Calculated properties

| formula | symmetry | system | theory | remark | result |
|---|---|---|---|---|---|
| TlCrOsO6 | P312 | (11-20) surface, 10.2 Å film | EV93 | - | ionization energy 5.3 eV |
| monoclinic InCuBa₃ | C2/m | neutral Ba vacancy (VBa) (4-fold site), 30-atom simulation cell | r2SCAN meta-GGA | doubtful: a reported test of magnetic order or of stability may not show what is said of it | density of states within about 0.4 eV of the Fermi level 0.913 states/eV per atom |
| cubic PdPtFe₄ | F-43m | Mn substituting for Fe (MnFe), substitution level 1/16 | DFT (PBEsol) | - | substitution energy 0.2 eV |
| orthorhombic WNbS₃Te | Pmm2 | - | r2SCAN+rVV10 | - | energy of formation -0.9 eV/atom |
| Hf3ZrSe3Te5 | P3m1 | - | HSEsol | - | density of states within about 0.4 eV of the Fermi level 0.112 states/eV per atom |
| rhombohedral Bi₄As₃ | R-3m | Mg substituting for Bi (MgBi) (3-fold site), substitution level 1/16 | DFT-LDA | doubtful | density of states within about 0.4 eV of the Fermi level 0.471 states/eV per atom |
| Cu7Al | Fm-3m | Zn substituting for Al, 1 in 4 | HSE06 hybrid DFT | - | substitution energy 0.5 eV |
| orthorhombic IrBaP | Cmce | (110) face, 9.1-Å-thick slab | r2SCAN meta-GGA | - | surface energy 0.9 J/m2 |
| tetragonal AuSc₂Mg | P4/mmm | Ag substituting for Mg (AgMg), substitution level 1/8 | r2SCAN+rVV10 | - | substitution energy -0.4 eV |
| monoclinic PtIrGe₂ | P2₁/m | neutral Pt vacancy (VPt), pure-element reservoirs, 32-atom supercell | HSE06 hybrid DFT | doubtful: it includes the strain energy of another functional's geometry | defect formation energy 2.2 eV |
| cubic CoIrZrHf | F-43m | - | HSE12s | not the ground state | theoretical band gap 0.0 eV |
| NbCrN | P4/nmm | (110) surface, 4.2 Å film | HSE06 hybrid DFT | doubtful: it includes the strain energy of another functional's geometry | surface energy 2.3 J/m2 |
| triclinic ordered FeAsTe₀.₅Se₀.₅ | P-1 | - | HSE06 hybrid DFT | - | energy of formation 0.0 eV/atom |
| monoclinic TiNi | P2₁/m | (001) face, 9.3-Å-thick slab | HSE06 hybrid DFT | - | work function 4.0 eV |
| tetragonal Mo₅Ta₃ | I4mm | (100) face, 6.7-Å-thick slab | r2SCAN meta-GGA | - | work function 4.7 eV |
| tetragonal Mo₂AgLaO₈ | I-4 | Zn substituting for Ag (ZnAg), substitution level 1/4 | DFT-LDA | doubtful | net spin moment of the cell 0.332 μB; largest spin moment on one atom 0.077 μB |
| monoclinic Zn₅CdO₆ | Cm | - | r2SCAN meta-GGA | - | lattice constant a 12.11 Å; lattice constant b 3.288 Å; lattice constant c 7.834 Å; density 5.890 g/cm³; mean distance to the nearest neighbour 1.986 Å; β of the conventional cell 104.6 ° |
| orthorhombic AgS₂ | Fmmm | free-standing 2D crystal, 2-layer slab | r2SCAN+D3(BJ) | - | electron affinity 5.4 eV |
| monoclinic B₅P₂AsSb₂ | C2 | - | SCAN | - | theoretical band gap 1.3 eV |
| Ta5Cu | C2/m | (110) surface, 9.6 Å film | HSE12s | - | work function 3.8 eV |
| YAgOSe | R-3m | (11-20) surface, 7.9 Å film | DFT (PBEsol) | - | theoretical smallest direct gap 1.198 eV |
| cubic GaIrFeTi | F-43m | (110) face, 6.3-Å-thick slab | PBEsol+DMFT | - | largest lasting moment of a d shell in the paramagnet 1.605 μB; largest instantaneous moment of a d shell 2.262 μB; mass enhancement of the quasiparticles 2.221 |
| orthorhombic ordered La₂S₀.₅Se₂.₅ | Immm | (100) face, 8.6-Å-thick slab | HSE06 hybrid DFT | - | theoretical smallest direct gap 2.419 eV |
| tetragonal Ga₅IrZr | P4/mmm | Ge substituting for Ga (GeGa) (12-fold site), substitution level 1/20 | r2SCAN meta-GGA | - | substitution energy 0.6 eV |